Calculated properties

vdW-DF2 gives Mg2SiO4 (P-3m1) (+3.6% axial strain in the [11-20] direction) a calculated minimum direct energy gap of 4.417 eV. When unstrained Mg2SiO4 (forsterite, olivine, Pnma) is measured, the band gap is 8.8 eV (approximate).
SevenNet-l3i5 (machine-learned potential) predicts that VGeW (I4mm) has a second-order elastic constant C44 of 59.38 GPa, a ν (Hill average) of 0.384, a polycrystalline longitudinal sound velocity of 4.447 km/s, a transverse sound velocity v_t of the polycrystalline aggregate of 1.928 km/s and an elastic-constant Debye temperature T_D of 265.0 K.
HSE06 predicts that the titanium nitride Ti3N2 (R-3c) has an average DOS within approximately ±0.2 eV of the Fermi level of 0.298 states/eV per atom.
r2SCAN+D3(BJ) gives the magnesium cadmium oxide Mg3CdO4 (Pmmm) an average volume per atom of 10 A^3/atom.